Simulation summary

r²SCAN+rVV10 run on TlHP2O7 (P21/c) finished: hole self-trapping energy = 1.075 eV, depth of the self-trapped hole's level = 2.91 eV
DFT-r2SCAN run on NaLa2Rh3PdGe3 (P-4m2) finished: shear modulus = 32 GPa, Young's modulus = 87 GPa
an optimally tuned hybrid (PBE-based) run on Cu2InBS4 (I-42m) finished: tuned share of exact exchange at short range = 25.4 %, spread of the Wannier function that it's tuned on = 0.69 Å²
r²SCAN+rVV10 run on Cu2GeSe2S (Cmc21) finished: density = 5.36 g/cm³, energy above competing phases = 34 meV/atom, cohesive energy = 3.77 eV/atom